Task: estimate the DFT (r2SCAN) result for ScHf2Sn (space group Cmcm).
Answer: formation energy from the elements -0.44 eV atom⁻¹

Q: What does r²SCANh give for rhombohedral ZnGaAsS (space group R3m)?
A: The formation energy from the elements is -0.71 eV atom⁻¹.

Q: What does DFT (r2SCAN) give for Ta (space group R-3m)?
A: The formation energy from the elements is 0.10 eV atom⁻¹.

Task: estimate the DFT (r2SCAN) result for orthorhombic Ac4P3S (space group Cmmm).
Answer: formation energy from the elements -1.94 eV atom⁻¹